Formula	Space group	Method	Remark	Formation energy from the elements [eV per atom]
orthorhombic Al₂PdPt₂Zr₃Mg	Amm2, #38	LDA	doubtful: it includes the strain energy of another functional's geometry	-0.87
SrMg2Ir2	I4/mmm	r2SCAN	-	-0.29
tetragonal barium iridium arsenide (BaIr₂As₂)	I4/mmm, #139	PBEsol	-	-0.65
monoclinic Sb₂As₂Te₃	Pm, #6	MS0	doubtful: it includes the strain energy of another functional's geometry	-0.01
orthorhombic ordered Hg₀.₄Zn₀.₆Se	Imm2, #44	SevenNet-0 (machine-learned potential)	-	-0.50
Ba2TiSnO6	Fm-3m	PBEsol	-	-2.81
Ag2B2SSe3	P1	LDA	doubtful: it includes the strain energy of another functional's geometry	-0.10
orthorhombic intermetallic NiCuAl	Cmcm, #63	PET-OMat-S (machine-learned potential)	-	-0.41
tetragonal cesium indium bromide (Cs₂InBr₅)	P4/mmm, #123	SCAN	doubtful: it includes the strain energy of another functional's geometry	-1.68
monoclinic Zn₂Ca₃BaN₂Sb₂	Pm, #6	SCAN	doubtful: it includes the strain energy of another functional's geometry	-0.89
monoclinic yttrium rhodium silicide (Y₂RhSi₂)	C2/m, #12	PET-MAD-S 1.6 (machine-learned potential)	-	-1.05
monoclinic calcium niobium oxide (Ca₃Nb₂O₈)	C2/m, #12	SCAN	doubtful: it includes the strain energy of another functional's geometry	-3.09